First-principles data

Compound; Space group; Functional; Remark; Result; measured
(1 0 0) YV3O9 surface; P21/m, #11; r²SCAN; -; E_surf 0.49 J m-2; -
(14-50) KSr6 surface; R-3, #148; r²SCAN; -; E_surf 0.29 J m-2; -
Ca3BiN; P63/mmc, #194; r²SCAN+rVV10; -; "G-modulus 43 GPa; elastic modulus (E) 102 GPa"; -
Pr6MoO12; R-3, #148; r²SCAN+rVV10; -; enthalpy of formation -3.40 eV/atom; -
HfVAs; Pnma, #62; r²SCAN; -; "G-modulus 98 GPa; elastic modulus (E) 238 GPa"; -
(1 1 0) β-Y2Si2O7 surface; C2/m, #12; r²SCAN; -; E_surf 1.12 J m-2; -
ordered Mg0.75Cd0.25S; Pmn21, #31; r²SCAN; -; net spin moment 0.00 μ_B/atom; -
CaAu2Si2; I4/mmm, #139; phonons alone in r²SCAN, at 300 K; -; electron MFP at 300 K 11.6 nm; -
HfNb3C4; Cmmm, #65; r²SCAN, for the best-conducting or the mean polarisation; above a zero of ε1 at 2.03 eV that is too damped to count; lowest plasmon energy (best-conducting or mean polarization) 17.84 eV; -
Mg3Al2Si3O12; Ia-3d, #230; HSE06; -; calculated band gap 7.06 eV; band gap 8.7 eV (pyrope, 300 K, normal-incidence specular reflectance)
rock-salt YS; Fm-3m; r²SCAN; -; "calculated density 4.76 g/cc; cohesive energy 5.80 eV/atom; electronic density of states at the Fermi level N(EF) 0.448 per eV per atom"; density 4.83 g/cm³
La2SeF4; R-3m, #166; HSE06+D3; -; enthalpy of formation -3.93 eV/atom; -
RbSnS3; P-1, #2; r²SCAN+rVV10; -; net spin moment 0.00 μ_B/atom; -
La3AlS6; Cmc21, #36; HSE06; -; volume 26.1 A^3/atom; -
CaSnO3; I4/mcm, #140; r²SCAN with the gap of HSE06, with independent particles; -; "thin-film extinction coefficient (k) at λ = 532 nm 0.00; Re(ñ) of the film at 532 nm 1.95"; -
LiPdH; P4/mmm, #123; r²SCAN; -; calculated band gap 0.00 eV; -